Calculations on the removal of one surface atom as H2O(g) on surface obtained by adsorbing 5.0 HBr per nm² on bare a-HfO₂ (surface unit cell of 1.20 nm²) with r2SCAN+rVV10 (remark: not checked against measurements; a rebuilt layer, which a real surface needn't reach; an upper bound; one patch of a glass that a learned potential made) yield an E_rem, lowest value among the sites found, any ligands sourced from the surface of 1.25 eV.
Calculations on the removal of one surface atom as ZrBr4(g) on pristine monoclinic ZrO₂(1̄11) slab after adding 6.8 HBr per nm² as adsorbate (surface unit cell of 1.33 nm²) with rev-vdW-DF2//r2SCAN+rVV10 (remark: not checked against measurements; a rebuilt layer, which a real surface needn't reach; an upper bound) yield an E_rem, lowest value among the sites found, any ligands sourced from the surface of 3.86 eV.
With RPBE//r2SCAN+rVV10, we obtain for the removal of one surface atom as SiHF2(g) on Si(111) with a full top-site H termination (one H per top Si atom) after adsorbing 1.7 HF per nm² (surface unit cell of 1.15 nm²) (remark: not checked against measurements; a rebuilt layer, which a real surface needn't reach; an upper bound) an E_rem, lowest value among the sites found, any ligands sourced from the surface of 2.61 eV.
With r2SCAN+rVV10, we obtain for the removal of one surface atom as AlO(g) on initially clean Al(100) after adsorption of 0.8 O atoms per nm² (surface unit cell of 1.27 nm²) (remark: not checked against measurements; a rebuilt layer, which a real surface needn't reach; an upper bound) an E_rem, lowest value among the sites found, any ligands sourced from the surface of 5.93 eV.
Calculations on the removal of one surface atom as GeF4(g) on Si₀.₅Ge₀.₅(100)-(2×1) with one Cl per dimer atom, after substituting F for 6.5 Cl per nm² (surface unit cell of 1.23 nm²) with r2SCAN+rVV10 (remark: not checked against measurements; a rebuilt layer, which a real surface needn't reach; an upper bound; one random arrangement of the alloy) yield an E_rem, lowest value among the sites found, any ligands sourced from the surface of 6.14 eV.
Calculations on the removal of one surface atom as H2O(g) on initially bare rutile TiO2(110), after adsorbing 1.7 HBr per nm² (1.15 nm² cell) with HSE06//r2SCAN+rVV10 (remark: not checked against measurements; an upper bound; sensitive to the slab's thickness) yield an E_rem, lowest value among the sites found, any ligands sourced from the surface of 2.86 eV.
With r2SCAN+rVV10, we obtain for the removal of one surface atom as TiF4(g) on initially bare TiN(100), after replacing 8.4 N per nm² by 3 F each (0.71 nm² cell) (remark: not checked against measurements; a rebuilt layer, which a real surface needn't reach; an upper bound) an E_rem, lowest value among the sites found, any ligands sourced from the surface of 2.66 eV.
Calculations on the removal of one surface atom as H2O(g) on rearranged form of amorphous Al2O3 with OH, after adsorbing 3.6 HF per nm² (1.11 nm² cell) with r2SCAN+rVV10 (remark: not checked against measurements; a rebuilt layer, which a real surface needn't reach; an upper bound; one patch of a glass that a learned potential made) yield an E_rem, lowest value among the sites found, any ligands sourced from the surface of 0.88 eV.
With r2SCAN+rVV10, we obtain for the removal of one surface atom as CuBr(g) on initially clean Cu(111) after adsorption of 4.6 Br atoms per nm² (surface unit cell of 0.66 nm²) (remark: not checked against measurements; an upper bound) an E_rem, lowest value among the sites found, any ligands sourced from the surface of 4.85 eV.
Calculations on the removal of one surface atom as Ru(g) on initially unpassivated RuAl(110) with oxygen adsorbed to an areal density of 1.0 atoms/nm² (surface unit cell of 1.00 nm²) with r2SCAN+rVV10 (remark: not checked against measurements; an upper bound; r2SCAN+rVV10's magnetism here may be an artefact) yield an E_rem, lowest value among the sites found, any ligands sourced from the surface of 7.56 eV.
With rev-vdW-DF2//r2SCAN+rVV10, we obtain for the removal of one surface atom as H2O(g) on initially bare amorphous InGaZnO4, after adsorbing 12.0 HBr per nm² (1.16 nm² cell) (remark: not checked against measurements; a rebuilt layer, which a real surface needn't reach; an upper bound; one patch of a glass that a learned potential made) an E_rem, lowest value among the sites found, any ligands sourced from the surface of 0.70 eV.
Calculations on the removal of one surface atom as Rh(g) on initially bare Rh(100), after adsorbing 0.9 O per nm² (1.15 nm² cell) with rev-vdW-DF2//r2SCAN+rVV10 (remark: not checked against measurements; an upper bound) yield an E_rem, lowest value among the sites found, any ligands sourced from the surface of 6.55 eV.
Calculations on the removal of one surface atom as SiF4(g) on α-quartz SiO₂(0001), 9.7 geminal silanols/nm², after 9.7 OH/nm² were exchanged for F (surface unit cell of 1.44 nm²) with RPBE//r2SCAN+rVV10 (remark: not checked against measurements; an upper bound) yield an E_rem, lowest value among the sites found, any ligands sourced from the surface of 4.76 eV.
With RPBE//r2SCAN+rVV10, we obtain for the removal of one surface atom as IrI(g) on initially bare Ir(111), after adsorbing 7.9 I per nm² (0.76 nm² cell) (remark: not checked against measurements; an upper bound) an E_rem, lowest value among the sites found, any ligands sourced from the surface of 4.57 eV.
Calculations on the removal of one surface atom as SiF4(g) on 4H-SiC(0001), with one H on each top Si atom, after replacing 6.1 H per nm² by F (surface unit cell of 0.98 nm²) with RPBE//r2SCAN+rVV10 (remark: not checked against measurements; an upper bound; on the hexagonally stacked one of this polytype's two terraces) yield an E_rem, lowest value among the sites found, any ligands sourced from the surface of 7.86 eV.
Calculations on the removal of one surface atom as H2O(g) on previously adsorbate-free (111) face of bixbyite-structure In₂O₃ carrying 20.3 hydrogen adatoms per square nanometer (surface unit cell of 1.78 nm²) with RPBE//r2SCAN+rVV10 (remark: not checked against measurements; a rebuilt layer, which a real surface needn't reach; an upper bound; electrons probably enter the slab's conduction band, so it's sensitive to the cell and method) yield an E_rem, lowest value among the sites found, any ligands sourced from the surface of 0.27 eV.